[r2SCAN+rVV10] otherwise hydrogen-saturated 2×1 silicon (001) surface, band of the antisymmetric deformation of SiH3 bonded to Ge (mixed with the antisymmetric deformation of SiH3 bonded to Si; 2 modes per cell) at the reacting site after the step Si2H6(g) → SiH3* + SiH3* (at neighbouring atoms of two dimers in one row (bare Si and bare Ge)), simulation cell of 2.4 nm² (remark: the product may have lower forms): intensity-weighted mean harmonic frequency = 933 1/cm, ω_harm (D in place of H) = 668 1/cm
[r2SCAN+rVV10] Ge(100)-(2×1)-H phase with all dimers doubly occupied as H–Ge–Ge–H, gain peak (mostly the antisymmetric deformation of CH3 bonded to N) in the infrared difference spectrum (after less before, reacting groups only, field normal to the surface, 20 cm-1 line width) of the step Ge-H* + SiMe3(NMe2) → Ge-NMe2* + SiHMe3, simulation cell of 1.3 nm² (remark: the product may have lower forms): harm. freq. = 1471 1/cm
[r2SCAN] alpha-aluminum(III) oxide, C-H pair (C_Al–H_i), charge +2, C1 symmetry, local vibrational mode: the 5th highest of 6, a bend or wag of H across its bond to O (remark: may depend on the cell's size and k-points): harm. freq. = 1134 1/cm, harmonic frequency ω with an O atom 1.01 Å away from the defect's H labeled as ¹⁸O instead of ¹⁶O = 1131 1/cm
[rev-vdW-DF2] α-cristobalite SiO2(101) with 4.9 single silanols per nm², band of the torsion of OH bonded to Si (one mode per cell) at the reacting site after the step O-H* + Si(nPr)(OMe)3 → O-Si(nPr)(OMe)2* + MeOH, 1.6 nm² cell (remark: such values missed their lab check in r2SCAN+rVV10; the product may have lower forms): harm. freq. = 846 1/cm
[r2SCAN] gallium mononitride (GaN), P-H pair (P_N–H_i), charge +1, Cs symmetry, local vibrational mode: the 4th highest of 6 found about its light atoms, in a phonon gap (remark: its lab check passed, but had no case like this; the structure may be metastable in r2SCAN): harm. freq. = 506 1/cm, wavenumber ν̃ in the harmonic approximation for ²H on the defect's H site = 415 1/cm, harmonic wavenumber after ¹⁴N → ¹⁵N isotope substitution at an N site 1.02 Å from the defect H atom = 500 1/cm
[r2SCAN] β-trisilicon tetranitride, C-H pair (C_Si–H_i), charge +1, C1 symmetry, local vibrational mode: the 3rd highest of 5, shared by the defect's C and H: harm. freq. = 1207 1/cm, harmonic frequency with ¹³C substituted for ¹²C at the defect C atom = 1201 1/cm, harmonic wavenumber after ¹⁴N → ¹⁵N isotope substitution at an N site 1.00 Å from the defect H atom = 1203 1/cm
[HSE06 at r2SCAN's lattice] monoclinic hafnium(IV) oxide, C-Mg pair (C_O–Mg_Hf), charge +2, at a 3-fold site of O, C1 symmetry, local vibrational mode: the 2nd highest of 3, mainly a stretch of O-C (remark: its lab check passed, but had no case like this): harm. freq. = 1192 1/cm
[r2SCAN] 4H-carborundum, C-Si pair (C_Si–Si_C), 4H polytype, charge 0, Cs symmetry, local vibrational mode: the highest of 4 (remark: may lie within the host's longitudinal optical band): harm. freq. = 981 1/cm, harmonic frequency with the defect's ²⁸Si replaced by ³⁰Si = 979 1/cm
[PBEsol at r2SCAN's lattice] monoclinic zirconium(IV) oxide, O-O pair (O_i–O_i), charge +2, C1 symmetry, local vibrational mode: the 2nd highest of 2 (remark: its lab check passed, but had no case like this; may lie within the host's longitudinal optical band): harm. freq. = 849 1/cm
[RPBE at r2SCAN's lattice] aluminium nitride (AlN), H-N pair (H_i–N_i), charge -2, Cs symmetry, local vibrational mode: the highest of 4: harmonic mode frequency ω (72-site supercell, Brillouin zone sampled at one point) = 1786 1/cm